Computed values

We ran r²SCAN on Cu3SbS4 (space group P-43m, cubic) (-2% equibiaxial strain in (110)) and found that its mass density is 4.383 g cm⁻³, its average distance from each atom to its closest neighbor is 2.391 angstrom, its longest S–X distance (X = first-shell neighbor) is 2.444 angstrom and its relative change in the (110) interplanar spacing is 1.202 %. In experiments on unstrained Cu3SbS4 (famatinite, I-42m), the density is 4.52 g/cm³.

We ran GGA-PBEsol on ScBN2 (space group P3m1, trigonal) and found that its mass density is 3.481 g cm⁻³, its average distance from each atom to its closest neighbor is 1.688 angstrom, its a-axis lattice constant is 3.044 angstrom, its cell length c is 4.980 angstrom and its ⟨d⟩ from the Sc site to its 4 NNs is 2.008 angstrom.

When Ni7IrGe4 (space group P-3m1, trigonal) is calculated with r²SCAN, the mass density is 10.45 g cm⁻³, the average distance from each atom to its closest neighbor is 2.381 angstrom, the a-axis lattice constant is 4.000 angstrom, the cell length c is 10.25 angstrom and the ⟨d⟩ from the Ir site to its 14 NNs is 2.681 angstrom.

We ran r²SCAN on LaSrN (space group P4/nmm, tetragonal) and found that its mass density is 4.342 g cm⁻³, its average distance from each atom to its closest neighbor is 2.900 angstrom, its a-axis lattice constant is 4.589 angstrom, its cell length c is 8.734 angstrom and its ⟨d⟩ from the Sr site to its 9 NNs is 3.865 angstrom.